First-principles data

LiBiTi2O6 (Pmm2), +2.4% uniaxial strain along [100] by HSE03 -> calculated energy gap 3.94 eV
T2-phase sodium niobate by HSE06@PBE -> calculated energy gap 3.58 eV; vs experiment: NaNbO3 (orthorhombic perovskite, Pbcm): band gap 3.45 eV
NiPdBaAs2 (I-4m2), +1% equibiaxial strain in (110) by RPBE -> calculated energy gap 0.00 eV
Ga2InP3 (P3m1) by RPBE -> calculated energy gap 0.74 eV
In4Te2SeS (P3m1), P3m1 order with 0% unlike pairs by PBE0@PBE -> calculated energy gap 1.19 eV
HfLi8O6 (R-3), +2% [0001] uniaxial strain by HSE06@PBE -> calculated energy gap 7.11 eV
wurtzite indium nitride (P63mc) by PBE0 -> calculated energy gap 1.21 eV; vs experiment: band gap 0.7 eV (300 K, direct)
ordered ZnSe0.5Te0.5 (P3m1) by LDA -> calculated energy gap 0.24 eV; vs experiment: ZnSe0.5Te0.5 (alloy, F-43m): band gap 2.3 eV
orthorhombic CsCaI3 (Pnma) by PBE0@PBE -> calculated energy gap 5.46 eV
Al2Ta3C5 (C2/m) by LDA (VWN) -> calculated energy gap 0.00 eV
ordered AlAs0.5Sb0.5 (R3m) by GW (G0W0@PBE) -> calculated energy gap 1.15 eV
ordered Mg0.5Zn0.5Te (P3m1), +2.4% equibiaxial strain in (0001) by PBEsol -> calculated energy gap 1.20 eV
α-calcium fluoride by GW (G0W0@LDA) -> calculated energy gap 11.03 eV; vs experiment: band gap 12.5 eV
GeHfO3 (I4/m), at 0.5 GPa by PBE -> calculated energy gap 2.14 eV
ordered MgS0.5Se0.5 (Pmn21) by PBE -> calculated energy gap 2.64 eV
CsH2PO4 (P21), -0.8% biaxial strain in the (001) plane by r2SCAN -> calculated energy gap 6.02 eV